First-principles data

formula, space group, case, theory, remark, result
monoclinic Rh4Sn3As, "Pm, no. 6", "Ni on the Rh site (Ni_{Rh}) (next to 1 As, 2 Rh and 5 Sn), site fraction 1/16", PET-OMat-S (machine-learned potential), -, ΔE_sub 0.48 eV
tetragonal Ni2Cu, "I41/amd, no. 141", "(001) face, 15.7 Å thin film", HISS, doubtful, near-EF spin polarization 18.00 %
hexagonal Sc5Ge3, "P63/mcm, no. 193", "vanadium on the Ge site, site fraction 1/12", DFT-PBEsol, -, ΔE_sub 3.93 eV
orthorhombic Ta2O5, "Cmmm, no. 65", "Au on the Ta site (Au_{Ta}), site fraction 1/8", TM, -, ΔE_sub 12.20 eV
TiSe2, R-3m, -, MACE-MPA-0 (machine-learned potential), doubtful: it includes the strain energy of another functional's geometry, E_f -1.10 eV atom⁻¹
trigonal WCo4Al, "P-3m1, no. 164", "(10-10) face, 4.0 Å thin film", hybrid DFT (HSE06), -, electron work function 4.40 eV
monoclinic RuCo2Ni3Al6, "P2/m, no. 10", "(100) face, 18.1 Å thin film", BLYP, -, electron work function 4.21 eV
tetragonal AmOCl, "P4/nmm, no. 129", "(100) face, 9.9 Å thin film", hybrid DFT (HSE06), doubtful: it includes the strain energy of another functional's geometry, surface formation energy 0.70 J/m^2
rhombohedral ordered MoSe1.75S0.25, "R3m, no. 160", -, HSE06+D3(BJ), -, calculated widest gap in the density of states around EF 1.151 eV; calculated energy gap between occupied and unoccupied states 1.151 eV
tetragonal Co2PtSi2, "P4/mbm, no. 127", "(100) face, 6.6 Å thin film", DFT (r2SCAN), -, average distance from each atom to its closest neighbor 2.366 angstrom; film thickness t from the outermost nuclear positions 5.230 angstrom; separation of the closest pair of atoms 2.329 angstrom
TeO3, R-3c, "Sn substituting for Te, 1 in 8", SCAN, doubtful: it includes the strain energy of another functional's geometry, ΔE_sub 1.90 eV
tetragonal Cu2InAlSe4, "I-42m, no. 121", -, hybrid DFT (HSE06), -, calculated Eg^dir 1.214 eV